DFT results

alpha-Al₂O₃, point defect W(Al), charge state +3 by PBEsol (partly with r2SCAN force constants) + T-matrix (remark: not checked against measurements; the defect's scattering is probably a little low; a weak resonance can come from the cell's size) -> ν_res for phonon scattering 3.3 THz
Ge-I, point defect Hᵢ, charge state +1 by PBEsol (partly with r2SCAN force constants) + T-matrix (remark: not checked against measurements; the host's gap nearly or wholly closes in this functional; rough, as an atom is too loosely held to be harmonic) -> ν_res for phonon scattering 1.6 THz
C (Fd-3m), interstitial Si, charge -1, 1 unpaired electron by HSE06 (partly with r2SCAN force constants) + T-matrix (remark: not checked against measurements; leaves out scattering by the defect's spin or reorientation; from a small supercell, whose images affect the defect strongly) -> ν_res for phonon scattering 7.6 THz
diamond cubic Si (Fd3̄m, #227), point defect Ta(Si), neutral charge state with 1 unpaired electron by HSE06 (partly with r2SCAN force constants) + T-matrix (remark: not checked against measurements; leaves out scattering by the defect's spin or reorientation; rough, as its electronic state depends on the k-points) -> ν_res for phonon scattering 1.9 THz
rock salt MgO, point defect In(Mg), charge state +1 by r2SCAN + T-matrix (remark: not checked against measurements; the defect's scattering is probably a little low; a weak resonance can come from the cell's size) -> ν_res for phonon scattering 4.7 THz
AlSb (F-43m), B on Al's site, neutral by r2SCAN + T-matrix (remark: not checked against measurements) -> ν_res for phonon scattering 3.1 THz
beta-Si₃N₄, point defect Zn(Si), charge state -2 by HSE06 (partly with r2SCAN force constants) + T-matrix (remark: not checked against measurements; the defect's scattering is probably a little low; a weak resonance can come from the cell's size; this method makes the pure crystal's conductivity far too high) -> ν_res for phonon scattering 4.8 THz
4H-SiC (P63mc), Zr on C's site, 4H polytype, quasi-cubic (k) C site, charge +2, Zr relaxed off the site by HSE06 (partly with r2SCAN force constants) + T-matrix (remark: not checked against measurements; the defect's scattering is probably a little low; a weak resonance can come from the cell's size; from a small supercell, whose images affect the defect strongly) -> ν_res for phonon scattering 2.8 THz